First-principles data

compound & system & theory & remark & result \\
\hline
an O vacancy in amorphous In-Zn oxide (In:Zn = 1:5) & Fermi level at the conduction band minimum, against ½O2 & HSE & a learned potential made the glass; not checked against measurements & standard deviation over samples of the minimum E$_{form}$ plus long-range migration barrier, charge state +2 0.23 eV \\
H interstitial in amorphous In-Ga-Zn-O (In:Ga:Zn = 3:2:1) & Fermi level at the conduction band minimum, against ½H2 & HISS & a learned potential made the glass; the activation energy is too high, to judge by measurements & standard deviation over samples of the minimum E$_{form}$ plus long-range migration barrier, charge state +1 0.13 eV \\
V_O in a-In-Ga-Zn-O (In:Ga:Zn = 1:3:6) & Fermi level at the conduction band minimum, against ½O2 & HSE & a learned potential made the glass; not checked against measurements & standard deviation over samples of the minimum E$_{form}$ plus long-range migration barrier, charge state +2 0.40 eV \\
an O vacancy in amorphous In-Ga-Zn oxide (In:Ga:Zn = 1:2:1) & Fermi level at the conduction band minimum, against ½O2 & DD-PBE0 & a learned potential made the glass; not checked against measurements & standard deviation over samples of the minimum E$_{form}$ plus long-range migration barrier, charge state +2 0.33 eV \\
an O vacancy in amorphous InGaZnO4 & Fermi level at the conduction band minimum, against ½O2 & r²SCAN & a learned potential made the glass; not checked against measurements & standard deviation over samples of the minimum E$_{form}$ plus long-range migration barrier, charge state +2 0.22 eV \\
V_O in a-Ga-Zn-O (Ga:Zn = 1:1) & Fermi level at the conduction band minimum, against ½O2 & DD-PBE0 & a learned potential made the glass; not checked against measurements & standard deviation over samples of the minimum E$_{form}$ plus long-range migration barrier, charge state +2 0.22 eV \\
V_O in a-In-Zn-O (In:Zn = 1:3) & Fermi level at the conduction band minimum, against ½O2 & HISS & a learned potential made the glass; not checked against measurements & standard deviation over samples of the minimum E$_{form}$ plus long-range migration barrier, charge state +2 0.35 eV \\
H interstitial in amorphous Ga-Zn-O (Ga:Zn = 2:1) & Fermi level at the conduction band minimum, against ½H2 & r²SCAN & a learned potential made the glass; the activation energy is too high, to judge by measurements & standard deviation over samples of the minimum E$_{form}$ plus long-range migration barrier, charge state +1 0.15 eV \\
V_O in a-In-Ga-O (In:Ga = 3:1) & Fermi level at the conduction band minimum, against ½O2 & HSE06 (relaxed in HSE06) & a learned potential made the glass; not checked against measurements & standard deviation over samples of the minimum E$_{form}$ plus long-range migration barrier, charge state +2 0.26 eV \\
H interstitial in amorphous In-Zn-O (In:Zn = 2:1) & Fermi level at the conduction band minimum, against ½H2 & HSE & a learned potential made the glass; the activation energy is too high, to judge by measurements & standard deviation over samples of the minimum E$_{form}$ plus long-range migration barrier, charge state +1 0.07 eV \\
H interstitial in amorphous In-Zn-O (In:Zn = 5:1) & Fermi level at the conduction band minimum, against ½H2 & HISS & a learned potential made the glass; the activation energy is too high, to judge by measurements & standard deviation over samples of the minimum E$_{form}$ plus long-range migration barrier, charge state +1 0.14 eV \\
an O vacancy in amorphous Ga-Zn oxide (Ga:Zn = 1:2) & Fermi level at the conduction band minimum, against ½O2 & DD-PBE0 & a learned potential made the glass; not checked against measurements & standard deviation over samples of the minimum E$_{form}$ plus long-range migration barrier, charge state +2 0.17 eV \\
H interstitial in amorphous In-Ga-Zn-O (In:Ga:Zn = 4:2:3) & Fermi level at the conduction band minimum, against ½H2 & HSE & a learned potential made the glass; the activation energy is too high, to judge by measurements & standard deviation over samples of the minimum E$_{form}$ plus long-range migration barrier, charge state +1 0.11 eV \\
interstitial H in amorphous In-Ga-Zn oxide (In:Ga:Zn = 10:1:1) & Fermi level at the conduction band minimum, against ½H2 & HSE & a learned potential made the glass; the activation energy is too high, to judge by measurements & standard deviation over samples of the minimum E$_{form}$ plus long-range migration barrier, charge state +1 0.09 eV \\
interstitial H in amorphous In-Ga-Zn oxide (In:Ga:Zn = 1:4:1) & Fermi level at the conduction band minimum, against ½H2 & HSE06 (relaxed in HSE06) & a learned potential made the glass; the activation energy is too high, to judge by measurements & standard deviation over samples of the minimum E$_{form}$ plus long-range migration barrier, charge state +1 0.13 eV \\
H interstitial in amorphous In-Ga-Zn-O (In:Ga:Zn = 1:1:2) & Fermi level at the conduction band minimum, against ½H2 & HISS & a learned potential made the glass; the activation energy is too high, to judge by measurements & standard deviation over samples of the minimum E$_{form}$ plus long-range migration barrier, charge state +1 0.07 eV \\
H interstitial in amorphous In-Zn-O (In:Zn = 1:2) & Fermi level at the conduction band minimum, against ½H2 & DD-PBE0 & a learned potential made the glass; the activation energy is too high, to judge by measurements & standard deviation over samples of the minimum E$_{form}$ plus long-range migration barrier, charge state +1 0.09 eV \\
an O vacancy in amorphous In-Zn oxide (In:Zn = 1:1) & Fermi level at the conduction band minimum, against ½O2 & HSE & a learned potential made the glass; not checked against measurements & standard deviation over samples of the minimum E$_{form}$ plus long-range migration barrier, charge state +2 0.27 eV \\
interstitial H in amorphous Ga-Zn oxide (Ga:Zn = 5:1) & Fermi level at the conduction band minimum, against ½H2 & HSE & a learned potential made the glass; the activation energy is too high, to judge by measurements & standard deviation over samples of the minimum E$_{form}$ plus long-range migration barrier, charge state +1 0.14 eV \\
H interstitial in amorphous In-Ga-Zn-O (In:Ga:Zn = 4:1:1) & Fermi level at the conduction band minimum, against ½H2 & HSE & a learned potential made the glass; the activation energy is too high, to judge by measurements & standard deviation over samples of the minimum E$_{form}$ plus long-range migration barrier, charge state +1 0.07 eV \\
interstitial H in amorphous In-Ga-Zn oxide (In:Ga:Zn = 2:2:1) & Fermi level at the conduction band minimum, against ½H2 & r²SCAN & a learned potential made the glass; the activation energy is too high, to judge by measurements & standard deviation over samples of the minimum E$_{form}$ plus long-range migration barrier, charge state +1 0.09 eV \\
H interstitial in amorphous In-Ga-Zn-O (In:Ga:Zn = 2:1:2) & Fermi level at the conduction band minimum, against ½H2 & DD-PBE0 & a learned potential made the glass; the activation energy is too high, to judge by measurements & standard deviation over samples of the minimum E$_{form}$ plus long-range migration barrier, charge state +1 0.13 eV \\